Computed values

bixbyite scandia, H interstitial complexed with Al incorporated on the Sc sublattice, charge +1, C1 symmetry, local vibrational mode: the highest of 3, mainly a stretch of O-H by r2SCAN => share of the mode's kinetic energy (on the defect's H) 0.94, share of the mode's kinetic energy (on an O 0.99 Å from the defect's H) 0.06, angle of the motion from a ⟨111⟩ direction (for the defect's H) 12 degrees
wurtzite GaN (P63mc), Si on Ga's site next to interstitial N, charge +1, Cs symmetry, local vibrational mode: the 10th highest of 11, in a phonon gap by r2SCAN => share of the mode's kinetic energy (on the defect's Si) 0.42, share of the mode's kinetic energy (on an N 1.78 Å from the defect's Si, the higher in share of 2 such) 0.09, share of the mode's kinetic energy (on an N 1.78 Å from the defect's Si, the lower in share of 2 such) 0.08, share of the mode's kinetic energy (on a nearby Ga, the higher in share of 2 such) 0.07, share of the mode's kinetic energy (on a nearby Ga, the lower in share of 2 such) 0.07, share of the mode's kinetic energy (on an N 1.76 Å from the defect's Si) 0.04
HfO2 (hafnia) (Pca21, no. 29), Si incorporated on the Hf sublattice complexed with N incorporated on the O sublattice, charge +1, at a 3-fold site of O, C1 symmetry, local vibrational mode: the 3rd highest of 3 by r2SCAN (remark: may lie within the host's longitudinal optical band) => share of the mode's kinetic energy (on an O 1.67 Å from the defect's Si) 0.44, share of the mode's kinetic energy (on the defect's N) 0.18, share of the mode's kinetic energy (on the defect's Si) 0.11, share of the mode's kinetic energy (on an O 1.66 Å from the defect's Si) 0.09, share of the mode's kinetic energy (on an O 1.71 Å from the defect's Si) 0.05, share of the mode's kinetic energy (on an O 1.55 Å from the defect's N) 0.02
α-aluminum oxide, O self-interstitial complexed with Y incorporated on the Al sublattice, charge 0, C1 symmetry, local vibrational mode: the highest of 2, mainly a stretch of O-O by r2SCAN => share of the mode's kinetic energy (on the defect's O) 0.54, share of the mode's kinetic energy (on an O 1.42 Å from the defect's O) 0.41, share of the mode's kinetic energy (on an Al 1.72 Å from the defect's O) 0.04, angle of the motion from the c axis (for the defect's O) 83 degrees
bixbyite indium(III) oxide (Ia-3, no. 206), Ti incorporated on the In sublattice complexed with N incorporated on the O sublattice, charge 0, C1 symmetry, local vibrational mode: the 2nd highest of 3, mostly of atoms other than the defect's N, in a phonon gap by r2SCAN (remark: the structure may be metastable in r2SCAN) => share of the mode's kinetic energy (on a Ti 1.85 Å from the defect's N) 0.23, share of the mode's kinetic energy (on a nearby In) 0.09, share of the mode's kinetic energy (on an O 2.73 Å from the defect's N) 0.09, share of the mode's kinetic energy (on a nearby O) 0.06, share of the mode's kinetic energy (on an O 2.75 Å from the defect's N) 0.04, share of the mode's kinetic energy (on an In 2.26 Å from the defect's N) 0.03
cubic yttria (Ia-3, no. 206), Y-site vacancy complexed with N incorporated on the O sublattice, charge +4, C1 symmetry, local vibrational mode: the highest of 6, mainly a stretch of O-N by r2SCAN => share of the mode's kinetic energy (on the defect's N) 0.71, share of the mode's kinetic energy (on an O 1.24 Å from the defect's N) 0.23, share of the mode's kinetic energy (on an O 1.26 Å from the defect's N) 0.05, angle of the motion from a ⟨100⟩ direction (for the defect's N) 16 degrees
GaP (gallium(III) phosphide), P self-interstitial, charge -1, C2 symmetry, local vibrational mode: the highest of 4 found about its light atoms, mainly a stretch of P-P by r2SCAN => share of the mode's kinetic energy (on a P 2.12 Å from the defect's P) 0.48, share of the mode's kinetic energy (on the defect's P) 0.48, angle of the motion from a ⟨110⟩ direction (for the defect's P) 21 degrees
monoclinic zirconium dioxide (P21/c, no. 14), N incorporated on the O sublattice complexed with C incorporated on the O sublattice, charge +3, at a 3-fold site of O, C1 symmetry, local vibrational mode: the only one, mainly a stretch of N-C by r2SCAN => share of the mode's kinetic energy (on the defect's C) 0.54, share of the mode's kinetic energy (on the defect's N) 0.46
4H-SiC (P63mc), Mg on Si's site, 4H polytype, charge -1, nearly C3v symmetry, local vibrational mode: the 4th highest of 4, mostly of atoms other than the defect's Mg, in a phonon gap by r2SCAN => share of the mode's kinetic energy (on a C 2.15 Å from the defect's Mg) 0.60, share of the mode's kinetic energy (on a nearby Si, the highest in share of 3 such) 0.08, share of the mode's kinetic energy (on a nearby Si, the 2nd highest in share of 3 such) 0.07, share of the mode's kinetic energy (on a nearby Si, the 3rd highest in share of 3 such) 0.07, share of the mode's kinetic energy (on the defect's Mg) 0.03
GaAs (gallium(III) arsenide), H interstitial complexed with Mg incorporated on the Ga sublattice, charge 0, Cs symmetry, local vibrational mode: the 4th highest of 5, mainly a stretch of As-Mg by r2SCAN (remark: the cell may be too small) => share of the mode's kinetic energy (on the defect's Mg) 0.76, share of the mode's kinetic energy (on an As 2.51 Å from the defect's Mg) 0.13, share of the mode's kinetic energy (on an As 2.47 Å from the defect's Mg, the higher in share of 2 such) 0.05, share of the mode's kinetic energy (on an As 2.47 Å from the defect's Mg, the lower in share of 2 such) 0.04, angle of the motion from a ⟨111⟩ direction (for the defect's Mg) 24 degrees
wurtzite ZnO (P63mc), Li on Zn's site next to interstitial Li, charge 0, Cs symmetry, local vibrational mode: the 4th highest of 8, in a phonon gap by r2SCAN (remark: the structure may be metastable in r2SCAN) => share of the mode's kinetic energy (on a Zn 2.56 Å from the defect's Li, the 4th highest in share of 4 such) 0.03, angle of the motion from the c axis (for the defect's Li with the longer distance to its nearest O) 89 degrees
hafnon (hafnium orthosilicate), O-site vacancy complexed with Al incorporated on the Si sublattice, charge +1, Cs symmetry, local vibrational mode: the highest of 2, in a phonon gap by r2SCAN => share of the mode's kinetic energy (on an O 1.71 Å from the defect's Al, the higher in share of 2 such) 0.35, share of the mode's kinetic energy (on an O 1.71 Å from the defect's Al, the lower in share of 2 such) 0.22, share of the mode's kinetic energy (on the defect's Al) 0.20
CuAu-I ordered InGaAs2 (P-4m2), Be on Ga's site next to Si on In's site, In and Ga in alternate (001) planes (the real alloy is mostly random), charge 0, C1 symmetry, local vibrational mode: the 6th highest of 6 by r2SCAN => share of the mode's kinetic energy (on the defect's Si) 0.70, share of the mode's kinetic energy (on the defect's Be) 0.12, share of the mode's kinetic energy (on an As 2.43 Å from the defect's Si, the higher in share of 2 such) 0.05, share of the mode's kinetic energy (on an As 2.43 Å from the defect's Si, the lower in share of 2 such) 0.04, share of the mode's kinetic energy (on an As 2.42 Å from the defect's Si, the higher in share of 2 such) 0.03, share of the mode's kinetic energy (on an As 2.42 Å from the defect's Si, the lower in share of 2 such) 0.03
zincblende SiGe, O interstitial complexed with Sb incorporated on the Si sublattice, an ordered alloy, charge -1, Cs symmetry, local vibrational mode: the 4th highest of 8, mostly of atoms other than the defect's O by r2SCAN => share of the mode's kinetic energy (on a Si 1.75 Å from the defect's O, the higher in share of 2 such) 0.25, share of the mode's kinetic energy (on a Si 1.75 Å from the defect's O, the lower in share of 2 such) 0.24, share of the mode's kinetic energy (on a nearby Si) 0.09, share of the mode's kinetic energy (on a nearby Ge) 0.06, share of the mode's kinetic energy (on the defect's O) 0.03
A-lanthana, Si incorporated on the La sublattice complexed with F incorporated on the O sublattice, charge 0, at a 4-fold site of O, C1 but nearly Cs symmetry, local vibrational mode: the 2nd highest of 2 by r2SCAN => share of the mode's kinetic energy (on the defect's Si) 0.40, share of the mode's kinetic energy (on an O 1.73 Å from the defect's Si, the higher in share of 2 such) 0.26, share of the mode's kinetic energy (on an O 1.73 Å from the defect's Si, the lower in share of 2 such) 0.24, angle of the motion from the c axis (for the defect's Si) 89 degrees
zircon (ZrSiO4), H interstitial complexed with La incorporated on the Zr sublattice, charge 0, C1 symmetry, local vibrational mode: the 4th highest of 4, a bend or wag of H across its bond to O, in a phonon gap by r2SCAN => share of the mode's kinetic energy (on the defect's H) 0.70, share of the mode's kinetic energy (on an O 0.99 Å from the defect's H) 0.11, share of the mode's kinetic energy (on a nearby Si) 0.04, angle of the motion from the c axis (for the defect's H) 27 degrees